DFT results

hybrid DFT (HSE06) gives Bi at the As position in TaAs (space group I4₁md) (1 in every 18 substituted) a substitution energy of 3.14 eV.